Simulation summary

We ran HSE06 on MgTiPd (P4/nmm) (remark: doubtful) and found that its D(E) averaged from about 0.4 eV below to about 0.4 eV above E<sub>F</sub> is 0.368 states/eV per atom. We ran HSE06 on Ti2VAu (Ama2) and found that its D(E) averaged from about 0.4 eV below to about 0.4 eV above E<sub>F</sub> is 0.632 states/eV per atom. When a neutral Eu vacancy (site 1 of 2) in EuGaGe (P63/mmc) (36-atom cell) is calculated with PBEsol, the D(E) averaged from about 0.4 eV below to about 0.4 eV above E<sub>F</sub> is 2.062 states/eV per atom, the spin polarization ratio near the Fermi energy is 89.04 %, the M<sub>tot</sub> per cell is 76.06 Bohr magnetons and the largest single-site spin moment (m<sub>max</sub>) is 6.771 Bohr magnetons. We ran PBEsol on a Mo substitutional on W (15-fold site) in W<sub>3</sub>FeB<sub>3</sub> (Cmcm, no. 63) (1 in 18) and found that its D(E) averaged from about 0.4 eV below to about 0.4 eV above E<sub>F</sub> is 0.519 states/eV per atom. When WPt<sub>5</sub> (Cmmm, no. 65) is calculated with MS0, the D(E) averaged from about 0.4 eV below to about 0.4 eV above E<sub>F</sub> is 0.877 states/eV per atom. When a neutral N monovacancy (site 4 of 6) in ZrTi<sub>4</sub>NbN<sub>6</sub> (P3m1, no. 156) (48-atom cell) is calculated with vdW-DF2 (remark: doubtful: the cells may differ in a second way, such as a distortion that only some of them made, so their differences needn't come from the stated change), the D(E) averaged from about 0.4 eV below to about 0.4 eV above E<sub>F</sub> is 0.431 states/eV per atom. When Ag<sub>5</sub>Cu<sub>4</sub> (C2/m, no. 12) is calculated with BEEF-vdW, the D(E) averaged from about 0.4 eV below to about 0.4 eV above E<sub>F</sub> is 0.292 states/eV per atom. We ran PBEsol on a neutral C interstitial defect in MgWRh<sub>6</sub> (P4/mmm, no. 123) (32-atom cell) and found that its D(E) averaged from about 0.4 eV below to about 0.4 eV above E<sub>F</sub> is 0.721 states/eV per atom.